Simulation summary

We ran r²SCAN+rVV10 on the 197Au Mössbauer spectrum of C4H12AuN in P4/nmm and found that its gold quadrupole splitting Δ is -0.02 mm/s, its zz component of the Au electric-field-gradient tensor in its principal axis system is -0.23 ×10²¹ V/m² and its ηQ(Au) is 0.00.
When the 197Au Mössbauer spectrum of Au6La2Sr in P6/mmm is calculated with r²SCAN, the gold quadrupole splitting Δ is 3.53 mm/s, the zz component of the Au electric-field-gradient tensor in its principal axis system is 32.6 ×10²¹ V/m² and the ηQ(Au) is 0.38.
We ran r²SCAN+rVV10 on the 193Ir Mössbauer spectrum of SnIrCa in P4/nmm and found that its iridium quadrupole splitting Δ is 0.35 mm/s, its zz component of the Ir electric-field-gradient tensor in its principal axis system is 2.28 ×10²¹ V/m² and its ηQ(Ir) is 0.00.
When the 193Ir Mössbauer spectrum of IrTlH2Cl8 in P-1 is calculated with r²SCAN+rVV10, the iridium quadrupole splitting Δ is -2.39 mm/s, the zz component of the Ir electric-field-gradient tensor in its principal axis system is -15.5 ×10²¹ V/m² and the ηQ(Ir) is 0.06.
When the 197Au Mössbauer spectrum of Bi3AuO6 in P2/m is calculated with r²SCAN, the gold quadrupole splitting Δ is 2.01 mm/s, the zz component of the Au electric-field-gradient tensor in its principal axis system is 18.6 ×10²¹ V/m² and the ηQ(Au) is 0.30.
When the 197Au Mössbauer spectrum of Ga3AuPt4Y2 in P-4m2 is calculated with r²SCAN, the gold quadrupole splitting Δ is -1.76 mm/s, the zz component of the Au electric-field-gradient tensor in its principal axis system is -16.6 ×10²¹ V/m² and the ηQ(Au) is 0.00.
We ran r²SCAN on the 197Au Mössbauer spectrum of AuCuPd2 in P4/mmm and found that its gold quadrupole splitting Δ is 0.04 mm/s, its zz component of the Au electric-field-gradient tensor in its principal axis system is 0.40 ×10²¹ V/m² and its ηQ(Au) is 0.00.
We ran r²SCAN on the 197Au Mössbauer spectrum of HfPt5Au2 in I4/mmm and found that its gold quadrupole splitting Δ is 0.25 mm/s, its zz component of the Au electric-field-gradient tensor in its principal axis system is 2.37 ×10²¹ V/m² and its ηQ(Au) is 0.00.